Computed values

formula  space group  system  theory  remark  result
tetragonal Fe$_2$LaC$_2$  I4/mmm, no. 139  +3% biaxial strain in the (001) plane  MS1  -  D(E) averaged from about 0.2 eV below to about 0.2 eV above E$_F$ 0.501 states/eV per atom; elastic strain energy 14.26 meV atom⁻¹; mean biaxial stress (tension positive) 7.203 GPa
tetragonal Ag$_2$MgSc$_3$  P4/mmm, no. 123  -  PET-MAD-S 1.6 (machine-learned potential)  -  heat of formation -0.20 eV per atom
Ag2VPO6  C2/m  at 4 GPa  r2SCAN+D3(BJ)-ATM  -  computed minimum direct energy gap 2.028 eV
rhombohedral AuK$_5$P$_2$  R$\bar{3}$m, no. 166  -  r2SCAN  without LO-TO splitting  highest phonon wavenumber at q = 0 (without LO–TO splitting) 309 cm-1
SrSi2-type BaSi$_2$  -  +1.5% uniaxial strain along [001], other dimensions held  PBEsol  -  lowest optical phonon frequency at Γ (imaginary shown as negative) 53.41 cm-1
monoclinic PB$_3$O$_6$  C2, no. 5  -  r2SCAN  -  computed minimum direct energy gap 5.068 eV
cubic Ti$_3$Te  Pm$\bar{3}$n, no. 223  -  LDA  -  D(E) averaged from about 0.2 eV below to about 0.2 eV above E$_F$ 1.546 states/eV per atom
triclinic SnCoCl$_5$F  P1, no. 1  at 1 GPa  HISS  -  net spin moment 0.38 μ_B/atom